DFT results

r²SCAN gives TaNb2Be2 (space group P4/mbm, No. 127) an energy of formation of -0.17 eV/atom. r2SCAN+rVV10 gives ZrCd7Sb16 (space group C2) an energy of formation of -0.01 eV/atom. r²SCAN predicts that HfMoNi6 (space group Pmm2, No. 25) has a net moment of 0.00 μB/atom. r²SCAN gives ZrSb (space group P213, No. 198) a bulk modulus of 110 GPa. r²SCAN gives Y4Ni3Ir (space group Pmm2, No. 25) a density of 7.33 g/cm³, an energy above competing phases of 17 meV/atom, a cohesive energy of 5.20 eV/atom and a states at Fermi level of 0.70 per eV per atom. HSE06 predicts that AcGaO3 (space group Pm-3m, No. 221) has a calculated band gap of 5.03 eV. r²SCAN gives MgAl2SnN4 (space group Pmn21, No. 31) an energy of formation of -1.04 eV/atom. HSE06 predicts that SiTe (space group Cmc21, No. 36) has a calculated least direct gap of 1.08 eV.